First-principles data

[r2SCAN meta-GGA] La2Zn2N3 (No. 12): Bader volume averaged over La sites = 18.7 Å3, Bader volume averaged over Zn sites = 13.6 Å3, Bader volume averaged over N sites = 14.1 Å3
[r2SCAN meta-GGA] ErCuAl (No. 189): Bader volume averaged over Er sites = 16.4 Å3, Bader volume averaged over Cu sites = 23.0 Å3, Bader volume averaged over Al sites = 15.8 Å3
[r²SCAN+rVV10] C11H11N3O3 (No. 4): Bader volume averaged over C sites = 9.8 Å3, Bader volume averaged over H sites = 5.1 Å3, Bader volume averaged over O sites = 16.6 Å3, Bader volume averaged over N sites = 12.6 Å3
[r2SCAN meta-GGA] TiCu4Zn (Pmmm): Bader volume averaged over Ti sites = 10.5 Å3, Bader volume averaged over Cu sites = 13.2 Å3, Bader volume averaged over Zn sites = 12.2 Å3